Simulation summary

| Crystal | Symmetry | Case | Functional | Remark | Result |
|---|---|---|---|---|---|
| electron-impact cracking of TiCl(NH₂)₂ gas to TiCl(NH₂)⁺ + NH₂ + 2e⁻ | - | - | CCSD(T)//ωB97X-D3(BJ) | not checked against measurements | thermochemical onset at 0 K 11.36 eV |
| WN | Pm3̄m | Co solute, Δμi ≤ 0 and vacancy E_f ≥ 0 as the only bounds on the rich limits, no limits from other compounds | RPBE on r²SCAN geometries | not checked against measurements; this route is in doubt | activation energy for interstitial diffusion at equilibrium under W-rich conditions, referenced to the most stable site 5.29 eV; activation energy for interstitial diffusion at equilibrium under N-rich conditions, referenced to the most stable site 5.29 eV |
| dissociative electron ionisation of an isolated SiH₂ClI molecule giving neutral SiH₂I, Cl⁺ and 2 outgoing electrons | - | - | ωB97M-V//ωB97X-D3(BJ) | not checked against measurements | thermochemical onset at 0 K 17.63 eV |
| oxygen vacancy near the a-Al₂O₃/a-InGaZn₄O₇ interface | - | d = 0.1 Å from interface 1 into a-Al₂O₃, first shell 2 Al / 2 Zn | HSE06 | one site in one model | net spin moment, q = +2 0.00 μ_B; shortest Zn···Zn separation across the vacancy, charge state +2 3.00 Å |